* amorphous InGaO_x (In/Ga = 1/2), Ga atom (bonded to 5 O and 1 H; to 5 O without the defect; 1.87 Å from the defect) at interstitial H (charge -1; as H on metal; nearest metals Ga at 1.7 Å, Ga at 1.9 Å, In at 3.3 Å, Ga at 3.4 Å and Ga at 3.4 Å): HSE06 on r²SCAN geometries (remark: such values missed their lab check; a learned potential made the glass; usually not the lowest form at this charge) ⁷¹Ga quadrupolar coupling constant C_Q -12.0 MHz
* amorphous GaZnO_x (Ga/Zn = 5/1), Ga atom (bonded to 4 O; 3.89 Å from the defect) at an O vacancy (charge +2; the missing O was bonded to 3 Ga; nearest metals Ga at 1.9 Å, Ga at 2.2 Å, Ga at 2.3 Å, Ga at 3.0 Å and Ga at 3.5 Å): HSE06 on r²SCAN geometries (remark: such values missed their lab check; a learned potential made the glass; the sign means little, as η is near 1) ⁷¹Ga quadrupolar coupling constant C_Q 16.9 MHz